DFT results

compound, space group, system, method, electronic density of states near the Fermi level (within about 0.2 eV) [states/eV per atom]
S6 Ta2 W1, Cm, +2% biaxial strain in the (001) plane, PW91, 0.549